Within DFT (r2SCAN), Ni2LaAs2 (P4/nmm) is found to have a density of states within about 0.2 eV of the Fermi level of 0.422 states/eV per atom.